First-principles data

With r2SCAN+U, we obtain for the (110) surface of spinel ZnFe2O4 (Fd-3m) (ending in half a plane of O over half a plane of Fe, half a plane of O and ZnFeO2, from the bulk band edges) a CBM depth below vacuum of 4.64 eV.
With r2SCAN, we obtain for the (201) cubic Sc₂O₃ surface (O-terminated, with Sc, ScO₂, 2 O and O beneath, from the bulk band edges) a CBM depth below vacuum of 2.23 eV.
Calculations on the (101) Sr₄As₂O surface (I4/mmm) (SrO-terminated, with Sr beneath, from the bulk band edges) with r2SCAN+rVV10 yield a CBM depth below vacuum of 0.89 eV.
With r2SCAN, we obtain for the (110) CuBe₂GaS₄ surface (I4̄2m) (Be₂S₂-terminated, with CuGaS₂ beneath, from the bulk band edges) a CBM depth below vacuum of 3.38 eV.
Calculations on the (010) Ba₃BAsS₇ surface (Pnma) (terminated by half a plane of S, with half a plane of S and Ba₃BAsS₃ beneath, from the bulk band edges) with r2SCAN+rVV10 yield a CBM depth below vacuum of 4.18 eV.
With r2SCAN, we obtain for the (111) B20 OsSi surface (terminated by half a plane of Os, with 3 Si beneath, from the bulk band edges) a CBM depth below vacuum of 4.22 eV.
Calculations on the (201) K₂SnBr₆ surface (P4/mnc) (terminated by half a plane of Br, with half a plane of Br, half a plane of K₂Br₂, half a plane of Br, Sn, half a plane of Br and K₂Br₂ beneath, from the bulk band edges) with HSE06 yield a CBM depth below vacuum of 4.89 eV.
With r2SCAN, we obtain for the (10-1) surface of GdP5 (P21/m) (ending in P over GdP2, from the bulk band edges) a CBM depth below vacuum of 4.61 eV.
Calculations on the (001) surface of CaYCuSe2S (Cmcm) (ending in half a plane of CaCuS over Se, from the bulk band edges) with HSE06 yield a CBM depth below vacuum of 3.50 eV.
With HSE06, we obtain for the (100) Na₂S₂O₇ surface (P1̄) (terminated by half a plane of O, with half a plane of O and O beneath, from the bulk band edges) a CBM depth below vacuum of 2.26 eV.
Calculations on the (20-1) surface of Ca2O(SO4) (C2/m) (ending in 2 O over S, from the bulk band edges) with r2SCAN yield a CBM depth below vacuum of 0.80 eV.
With r2SCAN+U, we obtain for the (110) Sr₂CrTaO₆ surface (Fm3̄m) (terminated by half a plane of O, with Sr₂CrTaO₂ beneath, from the bulk band edges) a CBM depth below vacuum of 3.19 eV.
Calculations on the (010) BaCo₄InO₇ surface (P1) (Co-terminated, with O and BaCoInO beneath, from the bulk band edges) with r2SCAN+U yield a CBM depth below vacuum of 3.36 eV.
Calculations on the (001) NbV₃O₁₀ surface (P4̄m2) (terminated by 2 O, with 3 O beneath, from the bulk band edges) with HSE06 yield a CBM depth below vacuum of 5.78 eV.
Calculations on the (011) surface of SrLaAuTe2S (Cmcm) (ending in Au (out of AuTe) over Te (out of AuTe) and S, from the bulk band edges) with r2SCAN+rVV10 yield a CBM depth below vacuum of 4.32 eV.
With HSE06, we obtain for the (101) Ba₄Zr₃TiO₁₂ surface (P4/mmm) (terminated by half a plane of BaO, with ZrO₂, BaO and TiO₂ beneath, from the bulk band edges) a CBM depth below vacuum of 2.26 eV.
With HSE06, we obtain for the (010) Ba₃GaS₄Br surface (Pnma) (Ba-terminated, with S beneath, from the bulk band edges) a CBM depth below vacuum of 0.33 eV.
Calculations on the (010) surface of Sc2S3 (Fddd) (ending in Sc2S3 over Sc2S3, from the bulk band edges) with r2SCAN yield a CBM depth below vacuum of 4.45 eV.
With HSE06, we obtain for the (100) CoGa₂F₉ surface (C2/m) (terminated by half a plane of F, with Ga beneath, from the bulk band edges) a CBM depth below vacuum of 7.56 eV.
With r2SCAN+rVV10, we obtain for the (001) surface of Ba3SiI2 (Fddd) (ending in half a plane of Ba over I, from the bulk band edges) a CBM depth below vacuum of 1.98 eV.
Calculations on the (001) NaAlF₄ surface (Cmcm) (terminated by half a plane of F, with NaAlF beneath, from the bulk band edges) with HSE06 yield a CBM depth below vacuum of 1.75 eV.
Calculations on the (011) surface of Gd3MoO7 (P212121) (ending in half a plane of O over 2 O, O, 3 O, 2 Gd, Gd2Mo2, 2 Gd, 3 O, O, 2 O, 2 O and O, from the bulk band edges) with r2SCAN+U yield a CBM depth below vacuum of 3.60 eV.
With r2SCAN, we obtain for the (101̄1) Ba₄HfO₆ surface (R3̄c) (Ba-terminated, with O beneath, from the bulk band edges) a CBM depth below vacuum of 0.46 eV.
Calculations on the (210) luzonite-type InGa₃As₄ surface (As-terminated, with 2 Ga beneath, from the bulk band edges) with HSE06 yield a CBM depth below vacuum of 4.00 eV.